transition-state theory on optB88-vdW//r2SCAN+rVV10 predicts that the reaction C2H5S2* → C2H5S* + S* at a full inhibitor layer of 1,2-ethanedithiol (bound by ethanedithiol → C2H5S2* + ½ H2; 6.1 per nm²) on clean copper (111) surface (A = 1.48 nm² per cell) (remark: r2SCAN+rVV10 missed its lab check on layers' densities and losses; a surface atom is also pulled from its site; with estimated vibrations) has a 250 °C rate constant in the forward direction, as log10(k/s⁻¹) of 4.0.
transition-state theory on rev-vdW-DF2//r2SCAN+rVV10 predicts that the reaction PC4H10O3* → C4H8 + PH2O3* at a full inhibitor layer of butylphosphonic acid (bound by BuPO3H2 → PC4H10O3* + ½ H2; 5.6 per nm²) on bare TiN(100) (1.78 nm² cell) (remark: r2SCAN+rVV10 missed its lab check on layers' densities and losses; other bonds change too; the saddle may be that of another motion; with estimated vibrations) has a 250 °C rate constant in the forward direction, as log10(k/s⁻¹) of -26.7.
transition-state theory on optB88-vdW//r2SCAN+rVV10 predicts that the reaction C2H5S* → C2H4 + SH* at a full inhibitor layer of diethyl disulfide (bound by Et2S2 → 2 C2H5S*; 2.7 per nm²) on clean tungsten (110) surface (A = 1.48 nm² per cell) (remark: r2SCAN+rVV10 missed its lab check on layers' densities and losses; with estimated vibrations) has a 250 °C rate constant in the forward direction, as log10(k/s⁻¹) of -1.1.
transition-state theory on optB88-vdW//r2SCAN+rVV10 gives the reaction C8H11O2Si* + H* → C6H6 + C2H6O2Si* at a full inhibitor layer of trimethoxy(phenyl)silane (bound by SiPh(OMe)3 + H* → SiC8H11O2* + CH4O; 1.8 per nm²) on amorphous Al2O3 film surface with an areal OH density of 7.2/nm² (A = 1.11 nm² per cell) (remark: r2SCAN+rVV10 missed its lab check on layers' densities and losses; one patch of a glass that a learned potential made; the slab has a lower form; with estimated vibrations) a 250 °C rate constant in the forward direction, as log10(k/s⁻¹) of -0.1.
transition-state theory on r2SCAN+rVV10 predicts that the reaction C3H7ClSi* → C3H7* + ClSi* at a full inhibitor layer of trichloro(propyl)silane (bound by Si(nPr)Cl3 → SiC3H7Cl* + 2 Cl*; 1.3 per nm²) on bare Ru(0001) (1.57 nm² cell) (remark: this method missed its lab check on layers' densities and losses; a higher saddle may lie on the way; an unconfirmed saddle; with estimated vibrations) has a 250 °C rate constant in the forward direction, as log10(k/s⁻¹) of 5.7 and a log₁₀ of the forward reaction rate per surface site (s⁻¹) at 250 °C, back reaction ignored of 5.7.
transition-state theory on optB88-vdW//r2SCAN+rVV10 predicts that the reaction C4H11O3Si* + H* → C4H10 + H2O3Si* at a full inhibitor layer of butyltrihydroxysilane (bound by Si(nBu)(OH)3 + OH* → SiC4H11O3* + H2O; 4.2 per nm²) on amorphous HfO2 film surface with an areal OH density of 6.7/nm² (A = 1.19 nm² per cell) (remark: r2SCAN+rVV10 missed its lab check on layers' densities and losses; a higher saddle may lie on the way; one patch of a glass that a learned potential made; other bonds change too; with estimated vibrations) has a 250 °C rate constant in the forward direction, as log10(k/s⁻¹) of -12.3.
transition-state theory on optB88-vdW//r2SCAN+rVV10 gives the reaction C4H9S* → C4H9* + S* at a full inhibitor layer of butanethiol (bound by BuSH → C4H9S* + ½ H2; 7.0 per nm²) on clean rhodium (111) surface (A = 0.99 nm² per cell) (remark: r2SCAN+rVV10 missed its lab check on layers' densities and losses; a lower path may exist; its electronic state is in doubt; r2SCAN+rVV10's magnetism here may be an artefact; with estimated vibrations) a 250 °C rate constant in the forward direction, as log10(k/s⁻¹) of -1.0.